Q: What does RPBE on r²SCAN geometries give for Mn on Al's site in Al3Sc in Pm-3m (remark: not checked against measurements)?
A: The E$_{sol}$(Mn), μ_Mn = E$_{bulk}$(Mn), μ_Al = E$_{bulk}$(Al) is 0.36 eV.